Computed values

The neutral tellurium vacancy (VTe) in BiSbTe3 (P2/m) (Te-rich) was studied in r2SCAN+rVV10, where its E_form equals 1.65 eV.
The (11-20) surface plane of Te2Se (P6_3mc) was studied in r2SCAN+rVV10, where its γ_surf equals 0.29 J m⁻².
Within DFT-r2SCAN, the (1 0 1) surface plane of CdZn2Se3 (Cc) is found to have a γ_surf of 0.40 J m⁻².
SbAs3Se6 (P2_1/m) was studied in DFT-HSE06, where its calculated E_gap equals 0.94 eV.
Within DFT-r2SCAN, CuHg2AlS4 (I-4) is found to have a mean atomic volume of 21.8 A^3/atom.
Within DFT-r2SCAN, the (11-21) surface plane of LaRu3B2 (P6/mmm) (remark: on (11−21), O next to La and Ru, H to Ru) is found to have an E_ads(dissociated H2O, adjacent fragments, r2SCAN) of -1.93 eV.
The (0 0 1) surface plane of TlAlF4 (P4/mbm) was studied in r2SCAN+rVV10, where its IE (semilocal DFT) equals 6.24 eV and its electron affinity at the semilocal level equals 1.59 eV.
Y2AsS (R-3m) was studied in r2SCAN+rVV10, where its heat of formation equals -2.10 eV/atom.
Gold on the copper site (AuCu) in Cu2CdGeTe3Se (Cm) was studied in the study of a defect (r2SCAN+rVV10, against HSE06's band edges), where its defect formation energy for a midgap Fermi level, minimized over the allowed atomic chemical potentials equals 0.41 eV.
Within DFT-r2SCAN, Sc5ZrC4 (C2/m) is found to have a heat of formation of -0.63 eV/atom.
Ni on Sb's site in Sb4Se3S3 (Pmc21) was studied in r2SCAN+rVV10, against HSE06's band edges, where its donor ionization energy ΔE_D from the conduction band edge equals 1.06 eV, its acceptor level above the VBM equals 0.43 eV, its deepest defect level measured from the nearest band edge equals 0.53 eV, its defect luminescence band maximum equals 0.00 eV and its classical carrier capture barrier ΔE_b equals 0.00 eV.
Within DFT-r2SCAN, PdSc7B24O48 (P1) is found to have an elastic shear modulus of 27 GPa and an elastic modulus (E) of 68 GPa.
The (10-11) surface of KGeP (P63mc) was studied in r2SCAN+rVV10 (remark: may be polar), where its γ_surf equals 0.67 J m⁻².
Within r2SCAN+D4, As8Se3 (R-3m) is found to have a magnetic moment of 0.00 μB per atom.
CdGaON (Pca2_1) was studied in the study of doping limits (r2SCAN, against HSE06's band edges), where its n-type Fermi-level pinning position below the conduction band edge equals -1.25 eV, its p-type Fermi level limit above E_v equals 1.79 eV and its lesser of the p-type doping limit above E_V and the n-type doping limit below E_C equals -1.25 eV.
Within DFT-HSE06, GeSb4S7 (P-3m1) is found to have a calculated E_gap of 0.82 eV.
YSc2N3 (P-3m1) was studied in HSE06 (on a learned potential's structures, which DFT didn't relax again where its forces were small, with any size correction from that potential's own relaxations, and in HSE06's lattice) (remark: here with no correction for the supercell's size), where its lowest barrier to long-range interstitial Cu migration with the HSE06 hybrid functional equals 0.708 eV.
Within DFT-r2SCAN, the (1 1 1) surface plane of Ti4ZnAl11 (P4/mmm) is found to have a γ_surf of 1.56 J m⁻².
Within DFT-r2SCAN, the (1 2 0) surface plane of Ca2InPN4 (Pmn2_1) (remark: perhaps lowered by a distortion) is found to have a γ_surf of 0.99 J m⁻².
Within DFT-r2SCAN, Ba3ZnNb2O9 (Cmmm) is found to have an electronic part of the relative permittivity at the r²SCAN level of 4.86.
Zn2GaV3O11 (P-1) was studied in DFT-HSE06, where its calculated E_gap equals 4.15 eV.
Ga3AlP4 (I-42m) was studied in evGW0, where its calculated E_gap equals 2.53 eV.
Within DFT (LDA), TiSn2O4 (P4_2/mbc) (compare: mixture) is found to have a volume V calculated within the local density approximation (LDA) of 14.68 A^3/atom and a formation energy in the local density approximation of -2.312 eV/atom.
Within DFT-HSE06, MgGa2GeN4 (Pmn2_1) is found to have a calculated E_gap of 3.64 eV.